| compound | system | method | remark | ΔG‡ component at 25 °C from the electronic energy in vacuum [kJ mol⁻¹] | continuum solvation component of the Gibbs free energy barrier at 25 °C [kJ mol⁻¹] | zero-point correction to the Gibbs free energy barrier at 25 °C [kJ mol⁻¹] | thermal enthalpy part of the Gibbs energy barrier at 25 °C [kJ mol⁻¹] | contribution of the entropy of activation to ΔG‡ at 25 °C (−TΔS‡) [kJ mol⁻¹] |
|---|---|---|---|---|---|---|---|---|
| aqueous oxidation of the Si-Ge bond in SiH₃-GeH₃, a cluster model of SiGe, by peracetic acid with HF | microsolvated by 3 additional waters, 1 M etchant with its components preassociated, oxidation in a single step | ωB97M-V/SMD//B3LYP-D4 | this method missed its lab check; ωB97M-V's barriers for Ge and SiGe are far above those from measured etch rates | 91.8 | -21.9 | -0.4 | 0.9 | 48.0 |